DFT results

| Crystal | Case | Functional | Remark | Minimum energy thermochemically required for the reaction at 0 K [eV] |
|---|---|---|---|---|
| electron-impact fragmentation of IrF$_{6}$ gas into the cation IrF$_{5}$⁺ and the atomic anion F⁻ | - | B2GP-PLYP-D3(BJ)//ωB97X-D3(BJ) | not checked against measurements | 11.67 |
| gas-phase ion-pair formation e⁻ + i-Si4H10 → Si(SiH3)3⁺ + H⁻ + e⁻ | - | r2SCAN-D4//ωB97X-D3(BJ) | not checked against measurements | 10.11 |
| the gas-phase dissociative electron attachment e⁻ + TiCl(NH3) → Ti(NH3) + Cl⁻ | - | B2GP-PLYP-D3(BJ)//ωB97X-D3(BJ) | not checked against measurements; a ground state's spin is unsure | 1.25 |
| HCO⁺ + OH⁻ channel in the electron-impact ion-pair dissociation of gas-phase HCOOH | parent molecule: formic acid | PBE0-D3(BJ)//ωB97X-D3(BJ) | not checked against measurements | 11.45 |
| gas-phase dissociative electron attachment e⁻ + Sn(OH)(acac) → Sn(OH) + acac⁻ | acac: acetylacetonato | B2GP-PLYP-D3(BJ)//ωB97X-D3(BJ) | not checked against measurements | 1.25 |
| the gas-phase dissociative electron attachment e⁻ + PEt3 → PEt2⁻ + C2H5 | - | PBE0-D3(BJ)//ωB97X-D3(BJ) | not checked against measurements | 2.23 |
| the gas-phase dissociative ionization e⁻ + HfMeCl2 → HfMeCl⁺ + Cl + 2 e⁻ | - | CCSD(T)//ωB97X-D3(BJ) | not checked against measurements | 12.23 |
| gas-phase dissociative ionization e⁻ + Ir(allyl)(CO)2 → Ir(allyl)(CO) + CO⁺ + 2 e⁻ | - | ωB97M-V//ωB97X-D3(BJ) | not checked against measurements | 16.65 |
| the gas-phase dissociative ionization e⁻ + HOF → OH + F⁺ + 2 e⁻ | - | CCSD(T)//ωB97X-D3(BJ) | not checked against measurements | 19.32 |
| the gas-phase dissociative electron attachment e⁻ + SiCpMe → SiCp⁻ (rearranged) + CH3 | - | PBE0-D3(BJ)//ωB97X-D3(BJ) | not checked against measurements; a ground state's spin is unsure | 2.24 |
| gas-phase dissociative ionization e⁻ + P(OMe)2 → P(OMe)⁺ + OCH3 + 2 e⁻ | - | r2SCAN-D4//ωB97X-D3(BJ) | not checked against measurements | 11.43 |
| electron-impact fragmentation of CHF$_{2}$CF$_{2}$CHF$_{2}$ gas into the cation CHF$_{2}$CF$_{2}$CF$_{2}$⁺ and the atomic anion H⁻ | parent molecule: 1,1,2,2,3,3-hexafluoropropane | B2GP-PLYP-D3(BJ)//ωB97X-D3(BJ) | not checked against measurements | 12.67 |